Simulation summary

- low-cristobalite SiO2(101) with 4.9 Si-H per square nanometre, etch step (*O)3SiH + HF(g) + H2O(g) → (*O)2SiHF + *OH + H2O(g) (HF breaking the Si-O back bond, with H2O as the proton's relay), A_cell = 1.63 nm²: HSE06-D3(BJ)//r2SCAN+rVV10 with a ωB97M-V cluster correction (remark: not checked against measurements; a better way to the gas may need less) E_des of the gaseous product 0.48 eV